DFT results

NbSn2 (I4/mmm, No. 139), (001) surface plane, 4.6 Å thin film / HSE06 hybrid DFT (remark: doubtful) / work function φ 4.3 eV
TaVW4 (P4/mmm, No. 123), (110) surface plane, 4.4 Å thin film / HSE12+SOC / work function φ 4.8 eV
ordered Zr0.75Ti0.25N (I4/mmm, No. 139), (100) surface plane, 4.5 Å thin film / HSE06 hybrid DFT / work function φ 2.4 eV
AgCu (P4/mmm, No. 123), (110) surface plane, 6.1 Å thin film / vdW-DF-C09 / work function φ 4.5 eV
CaYPt4Sn2 (P-6m2, No. 187), (11-20) surface plane, 11.3 Å thin film / HSE06 hybrid DFT / work function φ 3.9 eV
Sb2SSeTe, Ge substituting for Sb (site 4 of 6) in a sheet, 1 in 18 / optB86b-vdW (remark: doubtful: the cells may differ in a second way, such as a distortion that only some of them made, so their differences needn't come from the stated change) / work function φ 5.7 eV
ZrCd (P4/nmm, No. 129), (110) surface plane, 8.7 Å thin film / HISS / work function φ 3.6 eV
CrRu2 (C2/m), (100) surface, 4.6 Å film / DFT (PBEsol) / work function φ 4.5 eV
CaNi2In2 (C2/m, No. 12), (010) surface plane, 6.0 Å thin film / HSE06 hybrid DFT / work function φ 3.7 eV
NiCu2 (P-3m1, No. 164), (10-11) surface plane, 10.2 Å thin film / r2SCAN meta-GGA / work function φ 5.0 eV
MoRh4 (I4/m, No. 87), (110) surface plane, 8.5 Å thin film / HSE06 hybrid DFT / work function φ 4.5 eV
ZrPt6Zn5 (Cmmm, No. 65), (010) surface plane, 6.0 Å thin film / HSE06 hybrid DFT / work function φ 4.6 eV